First-principles data

rhombohedral CaSeF₆ [#148] by r²SCAN => conduction-band effective mass parallel to the ab plane 2.5 m_e, electron mass parallel to the c-axis 2.2 m_e
triclinic C₄H₆Cl₄N₂Te [#2] by r²SCAN+rVV10 => electron effective mass along a direction 21° from [011̄] 1.5 m_e, electron effective mass along a direction 14° from [11̄1̄] 1.9 m_e, m_e* (8° from [100]) 8.5 m_e
orthorhombic LaTiO₂N (LTON) [#24] by r²SCAN => electron effective mass along a 0.60 m_e, electron effective mass along b 0.71 m_e, electron mass parallel to the c-axis 4.2 m_e
monoclinic Na₃Mg₂SbSe₆ [#12] by r²SCAN => m_e* (8° from [100]) 0.56 m_e, electron effective mass along b 0.79 m_e, electron effective mass at 8° from c* 1.9 m_e
tetragonal cadmium diphosphide by r²SCAN => conduction-band effective mass parallel to the ab plane 0.53 m_e, electron mass parallel to the c-axis 0.85 m_e
TlRu(SO4)2 [C2/m] by r²SCAN => electron mass 13° off the c-axis 31 m_e
GdBiO3 [R-3] by r²SCAN => conduction-band effective mass parallel to the ab plane 1.4 m_e, electron mass parallel to the c-axis 0.40 m_e
Rb2KOBr [P4/mmm] by r²SCAN+rVV10 => conduction-band effective mass parallel to the ab plane 0.37 m_e, electron mass parallel to the c-axis 0.40 m_e
triclinic GaTeSe₂ [#1] by r²SCAN+rVV10 => electron mass parallel to the c-axis 0.18 m_e, electron effective mass along a direction 22° from [110] 2.6 m_e, electron effective mass along a direction 18° from [11̄0] 2.9 m_e
orthorhombic cesium sodium iodide Cs₃Na₂I₅ [#71] by r²SCAN+rVV10 => electron effective mass along a 0.32 m_e, electron mass parallel to the c-axis 0.35 m_e, electron effective mass along b 0.36 m_e
triclinic C₁₆H₁₆N₂O₁₀Zn [#1] by r²SCAN+rVV10 => electron effective mass along a direction 8° from [11̄1] 2.4 m_e, electron eff. mass (19° off the (100) normal) 3.4 m_e, electron effective mass along a direction 3° from [011] 4.8 m_e
monoclinic iron scandium chloride Fe₂ScCl₈ [#8] by r²SCAN+U+rVV10 => electron mass parallel to the c-axis 6.7 m_e
Rb3Li2PbCl9 [P-3m1] by r²SCAN+rVV10 => conduction-band effective mass parallel to the ab plane 0.49 m_e, electron mass parallel to the c-axis 0.68 m_e
orthorhombic cesium cadmium scandium oxide CsCdScO₃ [#63] by r²SCAN => electron effective mass along b 0.40 m_e, electron effective mass along a 0.46 m_e, electron mass parallel to the c-axis 0.64 m_e
(NH4)2Cd3(SO4)3(OH)2·2H2O [Cmc21] by r²SCAN+rVV10 => electron mass parallel to the c-axis 0.50 m_e, electron effective mass along b 0.52 m_e, electron effective mass along a 0.65 m_e
Sr2OBr2 [Ibam] by r²SCAN+rVV10 => electron effective mass along b 0.32 m_e, electron mass parallel to the c-axis 0.39 m_e, electron effective mass along a 0.40 m_e
Li3PrAs2 [P-3m1] by r²SCAN => conduction-band effective mass parallel to the ab plane 0.27 m_e, electron mass parallel to the c-axis 0.42 m_e
monoclinic sodium magnesium neptunium selenide Na₃Mg₂NpSe₆ [#12] by r²SCAN => electron effective mass along a 1.9 m_e, electron effective mass along b 3.8 m_e, effective electron mass along c* 38 m_e
monoclinic AgBr₂Cl₆ [#15] by r²SCAN+rVV10 => electron effective mass at 4° from c* 11 m_e, electron effective mass along b 25 m_e
triclinic C₁₀H₂₀O₄ [#2] by r²SCAN+rVV10 => electron eff. mass (2° off the (100) normal) 0.83 m_e, m_e* at 2° from b 2.4 m_e
monoclinic PdPO₄·H₂O [#15] by r²SCAN => electron effective mass along a direction 4° from [101] 1.9 m_e, electron effective mass along b 12 m_e, electron effective mass along a direction 9° from [101̄] 17 m_e
monoclinic strontium chromium fluoride SrCrF₅ [#14] by r²SCAN+U => electron mass parallel to the c-axis 0.85 m_e, electron effective mass along b 47 m_e
Rb4As2O7 [C2] by r²SCAN => electron effective mass along a direction 8° from [101] 0.45 m_e, electron effective mass along a direction 12° from [101̄] 0.51 m_e, electron effective mass along b 0.53 m_e
trigonal KCuIF [#156] by r²SCAN+rVV10 => conduction-band effective mass parallel to the ab plane 0.21 m_e, electron mass parallel to the c-axis 0.64 m_e
orthorhombic Ca₂GaSbSe₅ [#36] by r²SCAN+rVV10 => electron effective mass along a 0.14 m_e, electron mass parallel to the c-axis 0.31 m_e, electron effective mass along b 0.59 m_e
hexagonal Ba₅In₂Al₂IrO₁₃Cl [#194] by r²SCAN => conduction-band effective mass parallel to the ab plane 5.2 m_e
TiSnTe6 [C2/m] by r²SCAN+rVV10 => electron effective mass along b 0.20 m_e, electron mass 8° off the c-axis 0.27 m_e, electron eff. mass (8° off the (100) normal) 1.1 m_e
orthorhombic LiWSbO₆ [#60] by r²SCAN => electron mass parallel to the c-axis 0.42 m_e, electron effective mass along a 0.87 m_e, electron effective mass along b 2.2 m_e
tetragonal K₂ZnCl₂F₂ [#139] by r²SCAN => conduction-band effective mass parallel to the ab plane 0.58 m_e, electron mass parallel to the c-axis 0.42 m_e
orthorhombic gold scandium tin sulfide AuScSnS₃ [#62] by r²SCAN => electron effective mass along a 0.29 m_e, electron effective mass along b 0.37 m_e, electron mass parallel to the c-axis 2.2 m_e
triclinic potassium silver oxide K₇Ag₃O₈ [#1] by r²SCAN => electron mass parallel to the c-axis 4.8 m_e, electron effective mass at 19° from the normal to the ac plane 48 m_e
orthorhombic cesium scandium uranium selenide CsScUSe₅ [#63] by r²SCAN+rVV10 => electron mass parallel to the c-axis 4.4 m_e, electron effective mass along a 4.6 m_e, electron effective mass along b 18 m_e